{"formula": "reaction AlH(CH3)2* → Al(CH3)2* + H* on Al-terminated θ-CuAl2(001) precovered with 2.2 hfac per nm²", "case": "1.83 nm² cell, hfac: hexafluoroacetylacetonate", "xc": "r2SCAN+rVV10//rev-vdW-DF2", "remark": "the same calculation in rev-vdW-DF2 missed its lab check on clean surfaces' barriers; the layer has a lower arrangement that the search missed; counts from the reactant's rearranged layer; the search may have missed a lower arrangement of the layer", "ETS relative to the gas-phase reactant [eV]": -1.16}
{"formula": "the reaction Ru(cymene)(tmm)* → Ru(cymene)* + tmm* on Ru(0001) precovered with 7.5 CO per nm²", "case": "1.59 nm² cell, cymene: p-cymene, tmm: trimethylenemethane", "xc": "optB88-vdW//rev-vdW-DF2", "remark": "the same calculation in rev-vdW-DF2 missed its lab check on clean surfaces' barriers; the path may rise further; any barrier to entering the layer is left out; only an estimate, as no saddle converged", "ETS relative to the gas-phase reactant [eV]": -0.64}
{"formula": "the reaction Si2Cl6* → 2 SiCl3* on Ni/Si-terminated NiSi(111) precovered with 1.9 acac per nm²", "case": "1.54 nm² cell, acac: acetylacetonate", "xc": "RPBE//rev-vdW-DF2", "remark": "DFT didn't follow the whole path; further bonds break past the saddle", "ETS relative to the gas-phase reactant [eV]": 3.19}
{"formula": "dissociation of Ni(CH2CHCH2)2* into Ni(CH2CHCH2)* and CH2CHCH2* on the Si-terminated NiSi2(111) slab precovered by CH3 at 5.2 per nm²", "case": "lateral cell area: 1.15 nm²", "xc": "RPBE//rev-vdW-DF2", "remark": "the barrier may be too high, as the path starts above the reactants' lowest state; the saddle has no imaginary mode on a rigid slab", "ETS relative to the gas-phase reactant [eV]": 0.84, "coverage-induced shift of the transition-state energy from its clean-surface value, both relative to the gas phase [eV]": 2.28}